Relaxed structures from a DFT study of N on O's site next to a vacancy of Zn in ZnO (P63mc)

They can include metastable forms, forms that only their symmetry keeps from distorting, and reference structures, such as a clean host or a free molecule. Many lattices were held, and may come from another functional. Learned potentials proposed many of the starting structures, and made any amorphous part.

A supercell with the defect (1 N, 35 O and 35 Zn atoms, charge -2, net moment 1 μB), relaxed in r2SCAN:
71
Lattice="1.6177 -8.4059 -5.2115 -1.6177 8.4059 -5.2115 9.7063 0 -5.2115" pbc="T T T"
O 8.09 -0.917 -13.651
Zn 9.749 -1.838 -12.992
Zn 8.11 0.937 -12.994
O 9.57 -1.928 -11.107
O 8.051 6.515 -11.067
O 8.103 -4.684 -11.016
O 6.453 -1.861 -11.03
O 4.846 0.919 -11.038
O 8.032 0.954 -11.02
O 6.443 3.737 -11.03
Zn 1.622 -0.95 -10.573
Zn 6.498 -3.723 -10.409
Zn 9.742 -3.675 -10.416
Zn 4.833 -0.951 -10.41
Zn 8.122 -0.93 -10.421
Zn 3.223 1.862 -10.428
Zn 6.432 1.878 -10.387
Zn 4.827 4.689 -10.401
Zn 8.075 4.675 -10.419
O 1.617 -0.957 -8.572
O 3.229 -3.744 -8.464
O -0.002 1.853 -8.469
O 3.241 1.853 -8.466
O 8.097 -6.536 -8.408
O 9.706 -3.76 -8.43
O 6.471 -3.722 -8.425
O 4.843 -0.919 -8.442
O 8.057 -0.928 -8.434
O 6.454 1.884 -8.412
O 1.628 4.633 -8.43
O 4.854 4.668 -8.419
O 8.082 4.675 -8.45
Zn 9.716 -1.857 -7.879
Zn 1.608 6.534 -7.877
Zn 6.475 -7.487 -7.802
Zn 8.085 -4.662 -7.797
Zn 1.612 -4.648 -7.809
Zn 4.839 -4.644 -7.792
Zn 3.188 -1.853 -7.788
Zn 6.444 -1.853 -7.789
Zn 1.619 0.837 -7.793
Zn 4.834 0.934 -7.782
Zn 8.075 0.931 -7.804
Zn 0.005 3.705 -7.803
Zn 3.238 3.698 -7.793
Zn 6.485 3.757 -7.776
Zn 4.876 6.542 -7.788
O 3.237 -7.447 -5.857
O 3.373 -1.944 -5.903
N 1.622 1.141 -5.913
O 1.65 6.491 -5.853
O 1.62 -4.674 -5.833
O 4.86 -4.681 -5.82
O 6.493 -1.861 -5.818
O 4.91 0.94 -5.809
O 8.098 0.931 -5.829
O -0.029 3.732 -5.826
O 3.28 3.731 -5.817
Zn 1.634 -6.537 -5.221
Zn 3.217 -3.692 -5.206
Zn 4.812 -0.941 -5.211
Zn 8.102 -0.934 -5.195
Zn 0 1.816 -5.189
Zn 3.242 1.815 -5.185
Zn 6.503 1.872 -5.172
Zn 1.624 4.632 -5.227
O 4.881 -0.939 -3.224
O -0.037 1.89 -3.199
O 3.272 1.897 -3.196
O 1.621 -0.927 -2.994
Zn 1.619 0.935 -2.673

A supercell with the defect (1 N, 35 O and 35 Zn atoms, charge -2, net moment 1 μB), relaxed in HSE06:
71
Lattice="1.6177 -8.4059 -5.2115 -1.6177 8.4059 -5.2115 9.7063 0 -5.2115" pbc="T T T"
O 8.088 -0.918 -13.652
Zn 9.744 -1.843 -12.993
Zn 8.109 0.936 -12.998
O 9.564 -1.932 -11.109
O 8.051 6.517 -11.062
O 8.098 -4.687 -11.018
O 6.452 -1.863 -11.032
O 4.849 0.92 -11.037
O 8.034 0.952 -11.023
O 6.444 3.736 -11.032
Zn 1.62 -0.951 -10.561
Zn 6.496 -3.723 -10.41
Zn 9.737 -3.677 -10.42
Zn 4.835 -0.951 -10.41
Zn 8.121 -0.932 -10.423
Zn 3.225 1.861 -10.429
Zn 6.437 1.876 -10.391
Zn 4.828 4.686 -10.404
Zn 8.074 4.676 -10.42
O 1.616 -0.959 -8.56
O 3.23 -3.747 -8.461
O -0.008 1.858 -8.47
O 3.248 1.857 -8.466
O 8.096 -6.536 -8.41
O 9.704 -3.757 -8.431
O 6.471 -3.723 -8.424
O 4.846 -0.921 -8.442
O 8.059 -0.929 -8.434
O 6.456 1.88 -8.415
O 1.628 4.635 -8.429
O 4.856 4.668 -8.421
O 8.082 4.67 -8.45
Zn 9.719 -1.856 -7.875
Zn 1.606 6.534 -7.87
Zn 6.478 -7.488 -7.801
Zn 1.613 -4.651 -7.81
Zn 8.086 -4.663 -7.8
Zn 4.841 -4.647 -7.794
Zn 3.192 -1.855 -7.787
Zn 6.447 -1.854 -7.79
Zn 1.618 0.848 -7.807
Zn 4.836 0.931 -7.785
Zn 8.077 0.929 -7.805
Zn 0.003 3.709 -7.805
Zn 3.237 3.702 -7.794
Zn 6.484 3.753 -7.779
Zn 4.874 6.541 -7.791
O 3.38 -1.949 -5.903
N 1.622 1.15 -5.917
O 3.236 -7.448 -5.849
O 1.618 -4.672 -5.833
O 4.861 -4.684 -5.821
O 6.494 -1.863 -5.819
O 4.908 0.936 -5.81
O 8.096 0.931 -5.83
O -0.03 3.737 -5.828
O 3.278 3.735 -5.819
O 1.648 6.493 -5.845
Zn 1.631 -6.535 -5.222
Zn 3.218 -3.694 -5.208
Zn 4.814 -0.944 -5.21
Zn 8.1 -0.934 -5.197
Zn -0.006 1.823 -5.187
Zn 3.25 1.82 -5.183
Zn 6.499 1.87 -5.176
Zn 1.623 4.633 -5.225
O 4.878 -0.939 -3.221
O -0.034 1.887 -3.197
O 3.273 1.893 -3.193
O 1.622 -0.928 -2.988
Zn 1.621 0.931 -2.667

A supercell with the defect (1 N, 35 O and 35 Zn atoms, charge -2, net moment 1 μB), relaxed in PBEsol:
71
Lattice="1.6177 -8.4059 -5.2115 -1.6177 8.4059 -5.2115 9.7063 0 -5.2115" pbc="T T T"
O 8.09 -0.917 -13.652
Zn 9.746 -1.841 -12.993
Zn 8.11 0.937 -12.994
O 9.567 -1.929 -11.109
O 8.055 6.517 -11.062
O 8.1 -4.686 -11.019
O 6.452 -1.862 -11.033
O 4.847 0.919 -11.039
O 8.035 0.954 -11.02
O 6.444 3.738 -11.033
Zn 1.621 -0.946 -10.56
Zn 6.498 -3.722 -10.409
Zn 9.736 -3.676 -10.419
Zn 4.835 -0.95 -10.41
Zn 8.121 -0.931 -10.422
Zn 3.224 1.86 -10.425
Zn 6.434 1.878 -10.389
Zn 4.827 4.689 -10.403
Zn 8.072 4.676 -10.418
O 1.617 -0.951 -8.561
O 3.228 -3.744 -8.463
O -0.002 1.853 -8.469
O 3.24 1.852 -8.464
O 8.097 -6.536 -8.41
O 9.705 -3.756 -8.433
O 6.47 -3.721 -8.426
O 4.845 -0.919 -8.443
O 8.061 -0.929 -8.437
O 6.454 1.882 -8.415
O 1.627 4.636 -8.431
O 4.853 4.668 -8.422
O 8.083 4.673 -8.45
Zn 9.719 -1.856 -7.873
Zn 1.607 6.534 -7.867
Zn 6.475 -7.485 -7.803
Zn 1.613 -4.652 -7.807
Zn 8.084 -4.662 -7.799
Zn 4.839 -4.646 -7.793
Zn 3.193 -1.854 -7.788
Zn 6.447 -1.852 -7.789
Zn 1.618 0.841 -7.778
Zn 4.834 0.934 -7.781
Zn 8.077 0.931 -7.807
Zn 0.003 3.707 -7.805
Zn 3.237 3.7 -7.793
Zn 6.483 3.755 -7.778
Zn 4.875 6.542 -7.791
O 3.236 -7.447 -5.856
O 3.379 -1.947 -5.905
N 1.621 1.149 -5.913
O 1.619 -4.671 -5.831
O 4.861 -4.685 -5.822
O 6.496 -1.861 -5.819
O 4.906 0.939 -5.808
O 8.097 0.933 -5.832
O -0.031 3.736 -5.828
O 3.278 3.734 -5.818
O 1.646 6.493 -5.846
Zn 1.632 -6.535 -5.219
Zn 3.221 -3.694 -5.207
Zn 4.814 -0.942 -5.21
Zn 8.103 -0.932 -5.196
Zn 0.007 1.819 -5.196
Zn 3.234 1.816 -5.193
Zn 6.5 1.87 -5.174
Zn 1.622 4.632 -5.225
O 4.878 -0.939 -3.224
O -0.034 1.888 -3.205
O 3.271 1.895 -3.202
O 1.623 -0.928 -2.998
Zn 1.62 0.933 -2.671

A supercell with the defect (1 N, 35 O and 35 Zn atoms, charge -2, net moment 1 μB), relaxed in RPBE:
71
Lattice="1.6177 -8.4059 -5.2115 -1.6177 8.4059 -5.2115 9.7063 0 -5.2115" pbc="T T T"
O 8.1 -0.932 -13.648
Zn 9.759 -1.835 -12.964
Zn 8.117 0.931 -12.998
O 9.679 -1.855 -11.06
O 8.059 6.514 -11.098
O 8.123 -4.659 -11.01
O 6.466 -1.863 -11.024
O 4.837 0.921 -11.028
O 8.023 0.951 -11.022
O 6.438 3.745 -11.022
Zn 1.623 -0.954 -10.569
Zn 6.493 -3.731 -10.404
Zn 9.76 -3.64 -10.416
Zn 4.829 -0.958 -10.412
Zn 8.142 -0.936 -10.425
Zn 3.204 1.865 -10.432
Zn 6.429 1.881 -10.382
Zn 4.818 4.691 -10.393
Zn 8.082 4.676 -10.423
O 1.617 -0.964 -8.585
O 3.228 -3.727 -8.462
O 0.017 1.837 -8.466
O 3.22 1.841 -8.463
O 8.104 -6.533 -8.404
O 9.714 -3.763 -8.428
O 6.47 -3.721 -8.419
O 4.832 -0.927 -8.439
O 8.055 -0.93 -8.434
O 6.449 1.885 -8.405
O 1.625 4.633 -8.427
O 4.846 4.66 -8.41
O 8.082 4.689 -8.448
Zn 9.739 -1.844 -7.911
Zn 6.482 -7.484 -7.795
Zn 8.088 -4.656 -7.792
Zn 1.613 -4.646 -7.809
Zn 4.833 -4.641 -7.789
Zn 3.179 -1.848 -7.76
Zn 6.443 -1.85 -7.785
Zn 1.619 0.81 -7.757
Zn 4.825 0.933 -7.783
Zn 8.072 0.929 -7.8
Zn 0.007 3.692 -7.801
Zn 3.228 3.689 -7.787
Zn 6.488 3.76 -7.773
Zn 4.874 6.539 -7.788
O 3.237 -7.463 -5.894
O 3.269 -1.872 -5.857
N 1.624 1.059 -5.876
O 1.645 6.485 -5.88
O 1.622 -4.673 -5.831
O 4.837 -4.665 -5.812
O 6.473 -1.854 -5.809
O 8.103 0.928 -5.822
O 4.922 0.95 -5.809
O -0.027 3.705 -5.818
O 3.277 3.708 -5.806
Zn 1.647 -6.54 -5.223
Zn 3.202 -3.655 -5.204
Zn 4.788 -0.933 -5.212
Zn 8.106 -0.944 -5.198
Zn 0.009 1.781 -5.191
Zn 3.233 1.784 -5.182
Zn 6.514 1.888 -5.17
Zn 1.621 4.627 -5.231
O 1.625 -0.925 -3.162
O 4.883 -0.936 -3.221
O -0.041 1.893 -3.2
O 3.278 1.902 -3.191
Zn 3.207 -1.859 -2.692
Zn 1.62 0.918 -2.711
